Computed values

With r2SCAN, we obtain for ordered Mg<sub>0.5</sub>Zn<sub>0.5</sub>WN<sub>2</sub> (space group Imm2) a mean interatomic distance between zinc and its 6 nearest neighbouring atoms of 2.170 angstrom.

Calculations on SrCa2Zn5Ga4 (space group C2) with PBEsol yield a mean interatomic distance between zinc and its 6 nearest neighbouring atoms of 2.677 angstrom and a mean interatomic distance between gallium and its 6 nearest neighbouring atoms of 2.716 angstrom.

With HSE06, we obtain for Ag1 F5 Mg1 Zn1 (space group Cmc2<sub>1</sub>) a mean interatomic distance between zinc and its 6 nearest neighbouring atoms of 2.059 angstrom.